DFT results

Compound & System & Theory & Remark & Transition state energy E$_{TS}$ (referenced to the free gas and pristine glass) [eV] & Barrier to reaction from the molecule's energetically most favourable state beside the bond [eV] \\
\hline
densified non-crystalline SiO$_{2}$ & reaction Si-O + HCl → Si-Cl + H-O of one molecule with one Si-O bond, single 1.65 Å bond picked for low TS energy, attacked Si 4-fold coordinated by O, leaving O 2-fold coordinated by Si, bond angle at that O 116° & r2SCAN on r2SCAN+rVV10 geometries & barely checked against measurements; the glass is a bond-switching model; probably about 0.2 eV too low, to judge by coupled cluster on molecules & 1.04 & 1.17 \\